Computed values

compound	theory	remark	result
amorphous Al0.8Ge0.2O1.6 on GaN	r2SCAN with hybrid band edges	a learned potential made the glass; this method failed a lab check: barrier for electrons	conduction band lineup (Al$_{0.8}$Ge$_{0.2}$O$_{1.6}$ measured from GaN) 2.362 eV
cubic VH$_2$ (111)/orthorhombic Bi$_2$TeO$_6$ (111) interface	r2SCAN+rVV10	-	smallest cross-interface atomic separation 1.64 angstrom; interface dipole barrier 0.62 eV